DFT results

At the r²SCAN level, chalcopyrite LiInSe2 [I-42d] shows a density of 4.41 g/cm³, an energy above competing phases of -83 meV/atom and a cohesive energy of 3.31 eV/atom. Experiment gives LiInSe2 (orthorhombic, Pna21) a density of 4.47 g/cm³.